La4As3 [I-43d] | r2SCAN meta-GGA | energy below which phonons contribute half of the electrical resistivity at 77 K: 9.3 meV
CaTaIr$_2$Al [I$\bar{4}$m2, tetragonal] | PBEsol + SOC | energy below which phonons contribute half of the electrical resistivity at 77 K: 8.5 meV
SrAuAl [P2$_1$3, cubic] | r2SCAN meta-GGA | energy below which phonons contribute half of the electrical resistivity at 77 K: 7.1 meV
Sc$_4$HfN$_4$ [R$\bar{3}$m, rhombohedral] | r2SCAN meta-GGA | energy below which phonons contribute half of the electrical resistivity at 77 K: 24 meV
TmRuGe [Pnma, orthorhombic] | r2SCAN meta-GGA | energy below which phonons contribute half of the electrical resistivity at 77 K: 12 meV
Pd4Se [P-421c] | r2SCAN meta-GGA | energy below which phonons contribute half of the electrical resistivity at 77 K: 10 meV
tetragonal hafnium dihydride | PBEsol + SOC | energy below which phonons contribute half of the electrical resistivity at 77 K: 11 meV
Zr$_2$CSb [P6$_3$/mmc, hexagonal] | PBEsol + SOC | energy below which phonons contribute half of the electrical resistivity at 77 K: 13 meV